Simulation summary

When trigonal RbAu3S2 (P-3m1, #164) is calculated with mBEEF, the theoretical bandgap energy is 2.42 eV.
We ran DFT-HSE06 on trigonal Cd5HgSe4Te2 (P3m1, #156) (uniaxially strained by +4.5% along [11-20], zero transverse strain) and found that its theoretical bandgap energy is 0.45 eV.
We ran mBEEF on monoclinic TaMoPd10 (C2/m, #12) and found that its theoretical bandgap energy is 0.00 eV.
When rhombohedral SnSe (R-3m, #166) (using the GeSe cell parameters) is calculated with rVV10, the theoretical bandgap energy is 0.00 eV. In the lab, unstrained SnSe (B29, Pnma) shows a band gap of 0.88 eV.
We ran DFT-HSE06 on rhombohedral Ge2ScSbSe5 (R3m, #160) and found that its theoretical bandgap energy is 0.21 eV.
When rhombohedral CaFeBiHfO6 (R3, #146) is calculated with PBEsol+DMFT (remark: not the ground state), the theoretical bandgap energy is 3.64 eV.
When tetragonal Ti2Pt2NiCuAl2 (P-4m2, #115) (-2% [001] uniaxial strain) is calculated with DFT-HSE06, the theoretical bandgap energy is 0.00 eV.
When orthorhombic Sr2HfS4 (Pbam, #55) (-0.5% [010] uniaxial strain) is calculated with DFT-HSE06, the theoretical bandgap energy is 2.41 eV.
We ran DFT-HSE06 on monoclinic Mg6Hf2ZrIn3 (C2/m, #12) and found that its theoretical bandgap energy is 0.00 eV.
When monoclinic Al3P2As (Cm, #8) is calculated with DFT-HSE06, the theoretical bandgap energy is 2.08 eV.
When Sr2ScAgF8 (I4/mmm) is calculated with DFT-r2SCAN, the theoretical bandgap energy is 3.67 eV.
We ran HISS on ZnCP2 (R-3m) and found that its theoretical bandgap energy is 0.00 eV.
When tetragonal NiSi2 (P4/mmm, #123) is calculated with DFT-PBEsol, the theoretical bandgap energy is 0.00 eV.
When monoclinic W2SeS2Te (Cm, #8) (-0.5% [001] uniaxial strain) is calculated with HSE12s, the theoretical bandgap energy is 0.80 eV.
When Pb2CdSnSe4 (P2/m) is calculated with optPBE-vdW, the theoretical bandgap energy is 0.00 eV.
We ran r2SCANh on tetragonal MgBeGe2P4 (I-4, #82) ((001) biaxial strain, ε = -2.4%) and found that its theoretical bandgap energy is 1.87 eV.
When rhombohedral MgSn3S2Se2 (R3m, #160) is calculated with HSEsol, the theoretical bandgap energy is 0.00 eV.
We ran DD-r2SCANH on monoclinic Cd2Ge2AsP3 (C2, #5) (uniaxially strained by +2% along [100], zero transverse strain) and found that its theoretical bandgap energy is 1.19 eV.
We ran DFT-HSE06 on tetragonal Ti3Fe2Zn (P4/mmm, #123) and found that its theoretical bandgap energy is 0.00 eV.
We ran DFT-PBEsol on tetragonal NiPtB2 (I-4m2, #119) (under an applied pressure of 4.5 GPa) and found that its theoretical bandgap energy is 0.00 eV.
When RhCu4Al5 (P4/mmm) is calculated with LAK, the theoretical bandgap energy is 0.00 eV.
We ran DFT-r2SCAN on ZrCoNiZn (F-43m) (+0.5% uniaxial strain along [111]) and found that its theoretical bandgap energy is 0.00 eV.
When rhombohedral In4AlAs3Sb2 (R3m, #160) ((0001) biaxial strain, ε = -1.5%) is calculated with optB88-vdW, the theoretical bandgap energy is 0.00 eV.
We ran DFT-r2SCAN on Ti6Al2C (P4/mmm) (on the lattice of Ti6Ga2C) and found that its theoretical bandgap energy is 0.00 eV.